Relaxed structures from a DFT study of S on C's site next to vanadium (V, which isn't a vacancy) on Si's site in SiC (P63mc)

They can include metastable forms and reference structures, such as a clean host or a free molecule. Learned potentials proposed many of the starting structures, and made any amorphous part.

A periodic cell (C199SSi199V, net moment 3 μB), relaxed in r2SCAN:
400
Lattice="15.3893 0 0 -7.6947 13.3275 0 0 0 20.1545" pbc="T T T"
Si 0.001 -0.001 0.004
Si 3.078 0 0.004
Si 6.155 -0.001 0.003
Si 9.234 0 0
Si 12.311 0 0.001
Si -1.54 2.666 0.003
Si 1.54 2.665 0.003
Si 4.616 2.665 0.003
Si 7.695 2.666 0.002
Si 10.772 2.666 0.002
Si -3.078 5.331 0.002
Si -0.001 5.332 0.001
Si 3.077 5.333 0
Si 6.156 5.332 0
Si 9.234 5.331 0.002
Si -4.617 7.996 0.003
Si -1.539 7.996 0.001
Si 1.539 7.997 0
Si 4.616 7.997 0
Si 7.694 7.996 0.001
Si -6.156 10.664 0.004
Si -3.078 10.663 0.003
Si 0.001 10.661 0
Si 3.078 10.662 0
Si 6.154 10.661 0
C 0.002 -0.001 1.891
C 3.078 0.001 1.891
C 6.154 -0.001 1.891
C 9.235 0.001 1.886
C 12.311 0.001 1.886
C -1.539 2.666 1.889
C 1.54 2.665 1.891
C 4.615 2.665 1.891
C 7.695 2.666 1.888
C 10.773 2.666 1.889
C -3.078 5.331 1.889
C -0.001 5.331 1.887
C 3.077 5.333 1.884
C 6.157 5.332 1.886
C 9.234 5.331 1.889
C -4.617 7.996 1.889
C -1.539 7.996 1.887
C 1.539 7.997 1.886
C 4.616 7.997 1.886
C 7.695 7.996 1.886
C -6.155 10.665 1.891
C -3.078 10.664 1.891
C 0.001 10.661 1.884
C 3.078 10.662 1.886
C 6.155 10.662 1.884
Si -0.001 1.778 2.521
Si 3.078 1.773 2.529
Si 6.157 1.778 2.52
Si 9.234 1.777 2.52
Si 12.311 1.777 2.52
Si -1.539 4.443 2.521
Si 1.539 4.445 2.517
Si 4.616 4.446 2.515
Si 7.695 4.443 2.52
Si 10.772 4.443 2.521
Si -3.078 7.108 2.521
Si 0 7.108 2.518
Si 3.078 7.109 2.518
Si 6.155 7.109 2.518
Si 9.233 7.108 2.52
Si -4.617 9.773 2.521
Si -1.537 9.773 2.517
Si 1.539 9.773 2.518
Si 4.616 9.774 2.518
Si 7.693 9.773 2.517
Si -6.151 12.442 2.53
Si -3.082 12.441 2.529
Si 0.002 12.437 2.515
Si 3.078 12.439 2.518
Si 6.154 12.438 2.517
C -0.001 1.778 4.412
C 3.078 1.774 4.429
C 6.157 1.778 4.411
C 9.234 1.777 4.414
C 12.311 1.777 4.414
C -1.539 4.443 4.415
C 1.539 4.448 4.406
C 4.616 4.45 4.404
C 7.694 4.443 4.414
C 10.772 4.443 4.415
C -3.078 7.108 4.415
C 0.001 7.109 4.411
C 3.077 7.11 4.411
C 6.155 7.11 4.41
C 9.233 7.109 4.414
C -4.617 9.773 4.412
C -1.534 9.772 4.406
C 1.54 9.773 4.411
C 4.615 9.773 4.411
C 7.69 9.772 4.406
C -6.148 12.444 4.431
C -3.081 12.442 4.429
C 0.006 12.435 4.404
C 3.079 12.438 4.41
C 6.152 12.436 4.406
Si -1.539 2.665 5.04
Si 1.537 2.674 5.033
Si 4.619 2.676 5.028
Si 7.695 2.666 5.039
Si 10.773 2.665 5.039
Si -3.078 5.332 5.039
Si 0.001 5.333 5.036
Si 3.078 5.334 5.035
Si 6.155 5.334 5.034
Si 9.233 5.332 5.039
Si -4.617 7.998 5.04
Si -1.537 7.997 5.036
Si 1.539 7.997 5.036
Si 4.616 7.997 5.035
Si 7.693 7.997 5.035
Si -3.072 10.657 5.033
Si 0.002 10.661 5.035
Si 3.078 10.661 5.035
Si 6.154 10.661 5.035
Si 9.228 10.658 5.032
Si -1.528 13.325 5.028
Si 1.541 13.325 5.034
Si 4.616 13.326 5.035
Si 7.688 13.325 5.032
Si 3.083 0.003 5.09
C -1.54 2.666 6.929
C 1.534 2.685 6.907
C 4.623 2.696 6.9
C 7.696 2.666 6.928
C 10.773 2.665 6.927
C -3.078 5.331 6.927
C -0.001 5.336 6.922
C 3.077 5.335 6.923
C 6.157 5.339 6.921
C 9.233 5.332 6.927
C -4.617 7.996 6.929
C -1.535 7.993 6.922
C 1.539 7.997 6.924
C 4.615 7.997 6.924
C 7.69 7.994 6.922
C -3.064 10.648 6.907
C 9.215 10.648 6.906
C 0.003 10.66 6.923
C 3.077 10.661 6.924
C 6.152 10.66 6.924
C -1.51 13.318 6.9
C 1.546 13.325 6.921
C 4.612 13.325 6.922
C 7.673 13.319 6.906
C 3.089 0.007 7.024
Si 4.7 0.937 7.537
Si 3.077 3.556 7.549
Si -1.538 11.55 7.549
Si 1.47 0.922 7.556
Si 7.708 0.885 7.557
Si 10.773 0.887 7.554
Si 13.84 0.886 7.56
Si -0.003 3.564 7.558
Si 6.159 3.568 7.557
Si 9.234 3.555 7.557
Si 12.311 3.554 7.558
Si -1.538 6.22 7.555
Si 1.538 6.221 7.554
Si 4.616 6.221 7.554
Si 7.693 6.222 7.554
Si 10.772 6.22 7.558
Si -3.071 8.878 7.558
Si 0.001 8.884 7.554
Si 3.077 8.885 7.554
Si 6.153 8.884 7.554
Si 9.226 8.877 7.56
Si -4.623 11.475 7.556
Si 1.54 11.549 7.554
Si 4.615 11.549 7.554
Si 7.695 11.551 7.55
C 1.335 0.999 9.384
C 4.848 1.022 9.364
C 3.077 3.559 9.448
C -4.623 11.319 9.384
C -1.536 11.548 9.448
C 7.687 11.546 9.447
V 3.113 0.021 9.506
C 7.739 0.884 9.453
C 10.771 0.889 9.45
C 13.804 0.885 9.455
C -0.021 3.59 9.454
C 6.174 3.595 9.453
C 9.236 3.556 9.453
C 12.307 3.556 9.454
C -1.541 6.219 9.451
C 1.537 6.224 9.452
C 4.615 6.224 9.452
C 7.694 6.218 9.45
C 10.772 6.215 9.454
C -3.057 8.85 9.454
C 9.207 8.847 9.455
C 0.003 8.882 9.452
C 3.076 8.884 9.452
C 6.15 8.881 9.452
C 1.541 11.547 9.452
C 4.61 11.548 9.452
Si 15.364 0.008 10.05
Si 9.228 10.636 10.05
Si 6.19 0.011 10.053
Si 12.294 -0.001 10.071
Si 1.513 2.687 10.055
Si 4.644 2.69 10.053
Si 7.696 2.667 10.066
Si 10.772 2.665 10.071
Si 13.845 2.665 10.068
Si -3.079 5.331 10.071
Si -0.008 5.344 10.072
Si 3.075 5.332 10.069
Si 6.161 5.347 10.072
Si 9.233 5.331 10.071
Si -1.532 7.984 10.072
Si 1.539 7.997 10.073
Si 4.613 7.997 10.073
Si 7.685 7.982 10.071
Si 10.769 7.993 10.068
Si -3.072 10.629 10.055
Si 0 10.66 10.069
Si 3.076 10.659 10.073
Si 6.151 10.66 10.067
Si 1.555 13.325 10.072
S 3.081 0.002 11.793
C 6.196 0.003 11.964
C 9.248 0.001 11.966
C 12.297 0 11.966
C 15.351 0.002 11.963
C -1.54 2.666 11.965
C 1.521 2.697 11.966
C 4.639 2.699 11.964
C 7.696 2.666 11.964
C 10.772 2.667 11.965
C -0.008 5.342 11.966
C 3.077 5.338 11.967
C 6.163 5.344 11.966
C 9.234 5.331 11.965
C 12.31 5.331 11.965
C -4.617 7.996 11.965
C -1.533 7.985 11.966
C 1.539 7.997 11.967
C 4.615 7.997 11.967
C 7.688 7.985 11.966
C -3.06 10.631 11.966
C 9.216 10.629 11.963
C 0.005 10.659 11.967
C 3.077 10.661 11.967
C 6.15 10.659 11.966
Si -0.01 1.782 12.603
Si 6.165 1.783 12.604
Si 9.237 1.778 12.594
Si 12.309 1.778 12.594
Si -1.542 4.445 12.594
Si 7.697 4.445 12.594
Si 10.772 4.443 12.593
Si 1.524 4.475 12.596
Si 4.632 4.476 12.595
Si -3.077 7.105 12.594
Si 0.001 7.109 12.599
Si 3.077 7.113 12.595
Si 6.153 7.11 12.599
Si 9.232 7.106 12.594
Si -1.519 9.745 12.596
Si 7.674 9.745 12.596
Si -4.618 9.763 12.603
Si 1.542 9.771 12.595
Si 4.612 9.771 12.595
Si -6.345 12.33 12.646
Si 0.036 12.436 12.595
Si 3.078 12.436 12.599
Si 6.121 12.436 12.596
Si 3.082 1.995 12.653
Si -2.887 12.334 12.653
C -0.001 1.778 14.498
C 3.077 1.794 14.503
C 6.156 1.777 14.498
C 9.234 1.777 14.492
C 12.31 1.777 14.493
C -1.54 4.443 14.492
C 1.536 4.449 14.495
C 4.618 4.449 14.494
C 7.694 4.443 14.492
C 10.772 4.443 14.491
C -3.078 7.108 14.492
C 0.001 7.109 14.495
C 3.077 7.11 14.493
C 6.154 7.109 14.496
C 9.233 7.108 14.493
C -4.617 9.773 14.498
C -1.535 9.769 14.495
C 1.54 9.773 14.493
C 4.615 9.773 14.493
C 7.69 9.769 14.494
C -6.171 12.43 14.5
C -3.063 12.43 14.503
C 0.006 12.438 14.494
C 3.077 12.438 14.496
C 6.149 12.438 14.494
Si 3.077 0 15.102
Si 6.173 0.006 15.13
Si 9.238 0.001 15.119
Si 12.306 0.001 15.119
Si 15.371 0.005 15.13
Si 1.524 2.679 15.13
Si 4.63 2.678 15.13
Si 7.7 2.669 15.118
Si 10.772 2.667 15.116
Si 13.845 2.669 15.118
Si -0.004 5.335 15.119
Si 3.077 5.337 15.119
Si 6.158 5.335 15.119
Si 9.234 5.331 15.116
Si 12.31 5.331 15.116
Si -1.538 7.992 15.119
Si 1.539 7.997 15.117
Si 4.615 7.997 15.117
Si 7.693 7.992 15.119
Si 10.772 7.991 15.118
Si -3.074 10.643 15.13
Si 9.229 10.644 15.13
Si 0.005 10.659 15.119
Si 3.077 10.661 15.117
Si 6.15 10.659 15.119
C 3.077 0 16.99
C 6.158 0 17.01
C 9.234 0.001 17.007
C 12.311 0.001 17.007
C 15.387 0 17.01
C -1.54 2.666 17.007
C 1.537 2.668 17.011
C 4.617 2.668 17.01
C 7.695 2.666 17.007
C 10.772 2.666 17.005
C -3.079 5.331 17.005
C -0.001 5.331 17.007
C 3.077 5.332 17.006
C 6.156 5.331 17.007
C 9.234 5.331 17.005
C -4.617 7.996 17.007
C -1.54 7.996 17.007
C 1.539 7.997 17.005
C 4.616 7.997 17.005
C 7.695 7.996 17.007
C -3.077 10.66 17.011
C 0 10.662 17.006
C 3.077 10.662 17.005
C 6.155 10.662 17.006
C 9.232 10.66 17.01
Si 1.538 0.889 17.637
Si 4.617 0.889 17.637
Si 7.698 0.89 17.641
Si 10.772 0.89 17.638
Si 13.847 0.89 17.641
Si -0.004 3.556 17.641
Si 3.077 3.558 17.641
Si 6.159 3.556 17.641
Si 9.235 3.555 17.637
Si 12.31 3.555 17.638
Si -1.541 6.219 17.638
Si 1.538 6.221 17.637
Si 4.617 6.221 17.637
Si 7.696 6.219 17.638
Si 10.772 6.218 17.638
Si -3.078 8.881 17.641
Si 0 8.884 17.637
Si 3.077 8.885 17.637
Si 6.155 8.884 17.637
Si 9.233 8.882 17.641
Si -4.617 11.55 17.637
Si -1.536 11.549 17.641
Si 7.691 11.549 17.64
Si 1.54 11.551 17.637
Si 4.615 11.551 17.637
C 1.54 0.888 19.53
C 4.615 0.888 19.53
C 7.694 0.889 19.533
C 10.772 0.89 19.531
C 13.851 0.889 19.533
C 0 3.554 19.534
C 3.078 3.555 19.532
C 6.155 3.554 19.533
C 9.234 3.554 19.531
C 12.311 3.554 19.531
C -1.54 6.219 19.531
C 1.538 6.22 19.53
C 4.617 6.22 19.53
C 7.695 6.219 19.531
C 10.772 6.22 19.531
C -3.078 8.885 19.533
C -0.001 8.885 19.53
C 3.077 8.885 19.53
C 6.156 8.885 19.53
C 9.234 8.886 19.533
C -4.617 11.553 19.53
C -1.539 11.551 19.532
C 1.539 11.551 19.53
C 4.616 11.551 19.53
C 7.694 11.551 19.532
